Calculations on gold in Fm-3m (pure shear stress on the (001) plane in the [100] direction) with DFT-r2SCAN yield a shortest Au–Au bond length at peak stress among bonds present in the unstrained crystal of 2.87 Å and a length of the longest original Au–Au bond at the stress maximum of 3.04 Å.